Calculated properties

We ran r²SCAN+SOC on Ti3W2V (#123) (remark: not the ground state; doubtful) and found that its density of states within about 0.2 eV of the Fermi level is 1.762 states/eV per atom.